Computed values

Formula & Symmetry & System & Functional & Remark & Result \\
\hline
monoclinic hafnium oxide & P2$_1$/c & complex formed by H at an interstitial site and substitutional C on the O site (H$_\text{i}$–C$_\text{O}$), 3-fold Hf-coordinated O site, mean distance 2.08 Å, total magnetic moment 0 μB for q = +3 and 1 μB for q = +2, metastable configuration for q = +2 & HSE06 & it has rearranged away from the named sites; one charge is never the lowest (negative U) & generalized coordinate change ΔQ, charge states +3/+2 3.45 amu^½ Å; maximum atomic displacement between charge states +3 and +2 0.27 angstrom \\
diamond cubic Si & Fd-3m & Bi on Si's site next to a vacancy of Si, net spin 2 μB at charge +1 and 1 μB at charge 0 & r2SCAN & the spin is unsure; may be a broken-symmetry spin state & generalized coordinate change ΔQ, charge states +1/0 1.39 amu^½ Å; maximum atomic displacement between charge states +1 and 0 0.08 angstrom \\
β-silicon nitride & - & Ti at an interstitial site (Ti$_\text{i}$), M$_{tot}$ = 3 μ_B at q = +1, M$_{tot}$ = 2 μ_B at q = 0 & HISS & one charge is never the lowest (negative U) & generalized coordinate change ΔQ, charge states +1/0 1.34 amu^½ Å; maximum atomic displacement between charge states +1 and 0 0.15 angstrom \\
4H-SiC & P63mc & Be on C's site, on the quasi-cubic site of C, net spin 2 μB at charge 0 and 1 μB at charge -1 & DD-r²SCAN & the same atoms are lower as another defect; the spin is unsure & generalized coordinate change ΔQ, charge states 0/-1 1.08 amu^½ Å; maximum atomic displacement between charge states 0 and -1 0.09 angstrom \\
quartz (silica) & P3$_2$21 & complex formed by a vacancy on the O sublattice and substitutional S on the O site (VO–SO), N↑ − N↓ equivalent to 1 μB at q = +1 and 0 μB at q = 0, higher-lying local minimum at q = +1 & HSE06 & one charge is never the lowest (negative U) & generalized coordinate change ΔQ, charge states +1/0 1.90 amu^½ Å; maximum atomic displacement between charge states +1 and 0 0.13 angstrom \\